Computed values

ωB97M-V//r2SCAN+rVV10 run on methylated amorphous SiO2 (a model of SiOCH), with 2.8 Si-CH3 and 1.4 OH per nm², reaction EtOH → OEt* + H* (by O-H scission, opening one of the surface's Si-O bonds; EtOH = ethanol), 1.45 nm² cell (remark: r2SCAN+rVV10 missed its lab check on barriers; one patch of a glass that a learned potential made; the slab may have a lower form) finished: activation barrier from the adsorbed state = 0.97 eV, ETS − E(separated reactants) = 0.20 eV
rev-vdW-DF2 run on SiHF3* on NiSi(010) (Ni/Si termination, cell with b < a < c) (remark: some starts fell apart, so it may be short-lived) finished: d(Si_ads–Ni_surf), shortest = 2.24 Å, d(H_ads–Ni_surf), shortest = 1.54 Å, longest F-Si bond length in the adsorbate = 1.62 Å, r(Si–H) within the adsorbate = 1.79 Å
HSE06 run on nitrogen incorporated in place of oxygen in an amorphous oxide of In, Ga and Zn in the atomic ratio 1:4:1, O site, d(Ga–O) = 1.88, 1.89, 2.00 Å in the defect-free cell, EF = E_CBM, chemical potentials from ½N2 and ½O2 (remark: a learned potential made the glass; not checked against measurements, and a related check on crystals missed; one site in one model; may include the glass's own relaxation) finished: energy required to form the defect in charge state -1 = 3.36 eV
r²SCAN run on the 180° domain wall on (10-10) in R3c LiNbO3, the X wall, at +3% biaxial strain across the polar axis finished: domain wall width 2ξ from a tanh fit = 2.3 Å
PBEsol + Landauer transport run on Cu at the Σ13(431)[-111] symmetric tilt GB in bcc Mo, dopant on Mo site, 0.99 dopant atoms/nm² (remark: the same calculation in r2SCAN missed its lab check on pure metals' clean boundaries; may not be converged) finished: segregation-induced change in GB specific resistance = 0.059 fΩ m², specific resistance = 0.830 fΩ m², mean electron reflectance = 50.5 %, Landauer conductance per unit cross-sectional area = 0.6082 ×10¹⁵ S/m²
ωB97M-V//ωB97X-D3(BJ) run on unimolecular decomposition MoO2S⁻ → O⁻ + MoOS in vacuum (remark: not checked against measurements; unsure, as CCSD(T) disagrees) finished: dissociation energy at 0 K = 7.69 eV
ωB97X-D3(BJ) run on gaseous RhBr(CO)⁻, doublet, anion of: bromo(carbonyl)rhodium finished: r(Rh-Br) = 2.485 Å, r(Rh-C) = 1.810 Å, Br-Rh-C bond angle = 180 degrees
LDA run on polar orthorhombic (Pca21) ZrO2 with Y on 6.25% of the cation sites and Nb on 6.25% of the cation sites, (001) film at -2% biaxial strain, one quasi-random Zr28Y2Nb2O64 cell (remark: not checked against measurements) finished: calculated band gap (counting any defect levels) = 3.19 eV
transition-state theory on rev-vdW-DF2//r2SCAN+rVV10 (no better than guessing on published processes) run on bare C54-TiSi2(001) surface relative to amorphous SiO2 (OH density 4.1 nm⁻²), initial uptake of tricarbonyl(trimethylenemethane)ruthenium after the inhibitor pyridine (100 Pa; a full layer wherever it stays), under 10 Pa of precursor (remark: this method missed its lab check on sticking probabilities; first steps on ideal surfaces, not a film's selectivity; one patch of a glass that a learned potential made; the reference surface relaxed to a lower form; the slab has a lower form; this approach missed its lab check on selectivity; uptake on TiSi2(001) is rough) finished: log₁₀ of the uptake-rate ratio of TiSi2(001) to SiO2 at 150 °C = -21.4
HSE06 on r2SCAN geometries run on amorphous InGaZnO4 (cooled at 270 K/ps), Ga atom (bonded to 5 O; to 4 O without the defect; 3.25 Å from the defect) at an O vacancy (charge 0; the missing O was bonded to 1 Ga and 2 Zn; nearest metals Ga at 1.5 Å, Zn at 1.7 Å, Zn at 1.9 Å, Ga at 2.7 Å and Ga at 2.7 Å) (remark: such values missed their lab check; a learned potential made the glass; includes a lasting rearrangement of the glass) finished: ⁷¹Ga C_Q = -17.8 MHz
r2SCAN+rVV10 run on GaF3(01-12) (5-fold-coordinated site), top Ga atom (originally bonded to 5 F) carrying 1 NMe2 (the surface has 1 F fewer), surface unit cell of 2.01 nm² (remark: a state may be metastable; a structure isn't fully relaxed; its electronic state is in doubt) finished: Bader charge q of the gallium atom = 2.09 e, total Bader charge of the ligands = -0.37 e, Ga atom outward displacement = 0.53 Å, shortest bond length between the Ga atom and the surface = 1.90 Å, CN of Ga to the surface (remaining bonds, excluding ligands) = 5
CCSD(T)//ωB97X-D3(BJ) run on the gas-phase dissociative electron attachment e⁻ + Me2NNH2 → NMe2⁻ + NH2, parent molecule: 1,1-dimethylhydrazine (remark: not checked against measurements) finished: thermochemical threshold at 0 K = 2.07 eV